r2SCAN+U gives monoclinic Ti13Ba2O22 in P2_1 a dE_g/dP of -18.2 meV/GPa, a calculated change in band gap per unit volumetric strain of 2.80 eV, a calculated direct band gap deformation potential ∂E_g,dir/∂ln V of 3.33 eV, a normalized volume derivative of the magnetic moment, (V/M)(dM/dV) of 1.04 and a B of 154 GPa.
DFT (r2SCAN) gives cubic NbRhBa2O6 in Fm-3m a dE_g/dP of 21.2 meV/GPa, a calculated change in band gap per unit volumetric strain of -3.73 eV, a calculated direct band gap deformation potential ∂E_g,dir/∂ln V of -3.76 eV and a B of 176 GPa.
DFT (r2SCAN) predicts that orthorhombic KMgCl3 (potassium magnesium chloride) in Pnma has a dE_g/dP of 186 meV/GPa, a calculated change in band gap per unit volumetric strain of -6.54 eV, a calculated direct band gap deformation potential ∂E_g,dir/∂ln V of -6.55 eV and a B of 35.2 GPa.
r2SCAN+rVV10 predicts that cubic SnNa6I8 in Fm-3m has a dE_g/dP of -90.0 meV/GPa, a calculated change in band gap per unit volumetric strain of 1.49 eV, a calculated direct band gap deformation potential ∂E_g,dir/∂ln V of 0.78 eV and a B of 16.5 GPa.